Simulation summary

r²SCAN predicts that an O atom (bonded to 2 In and 1 Ga at 1.84 to 2.16 Å) in amorphous mixed oxide of indium, gallium and zinc in the atomic proportions 4:1:1 (quenched sample no. 5, free of defects) (remark: such values missed their lab check; a learned potential made the glass) has an oxygen-17 quadrupolar coupling C_Q of 3.79 MHz and a quadrupolar asymmetry parameter ηQ of 0.52.